Task: estimate the r2SCAN result for Pd3In8Ga in Pm-3m.
Answer: calculated band gap 0.0 eV

Task: estimate the r2SCAN result for Hf2Nb2Pd in I4/mmm.
Answer: resistivity times mean free path along worst axis 16.4 ×10⁻¹⁶ Ω m²

Q: What does r2SCAN give for La2ScRhO6 in P2_1/c?
A: The mean Bader charge (La) is 2.14 e, the mean Bader charge (Sc) is 2.04 e, the mean Bader charge (Rh) is 1.35 e and the mean Bader charge (O) is -1.28 e.

Q: What does r2SCAN give for SrLaRh2In4 in Amm2?
A: The shear modulus is 28.1 GPa, the Young's modulus is 74.3 GPa, the Poisson ratio is 0.32, the density is 7.88 g/cm³, the hydrostatic bulk modulus is 69.1 GPa and the universal anisotropy index is 1.6.

Task: estimate the r2SCAN result for YRh4Ag in F-43m.
Answer: mean Bader basin volume (Y) 13.8 Å³, mean Bader basin volume (Rh) 17.1 Å³ and mean Bader basin volume (Ag) 17.7 Å³

Task: estimate the r2SCAN result for TaSnSb in Fddd.
Answer: absorption of a small sphere in water (400 to 700 nm) 9.0 μm²/μm³ and absorption of a small sphere in water (700 to 1350 nm) 3.5 μm²/μm³

Q: What does r2SCAN give for Zr3ZnGa3 in C2/m?
A: The electrons per atom (filled shells, Zr 4d) is 3.1, the band centre from the Fermi level (filled shells, Zr 4d) is -1.61 eV, the electrons per atom (filled shells, Zn 3d) is 9.9, the band centre from the Fermi level (filled shells, Zn 3d) is -7.56 eV, the electrons per atom (filled shells, Ga 4s) is 1.1 and the band centre from the Fermi level (filled shells, Ga 4s) is -6.76 eV.

Q: What does r²SCAN+rVV10 give for BaLaPdSe3 in Cmcm?
A: The states at the Fermi level is 0.74 per eV per atom.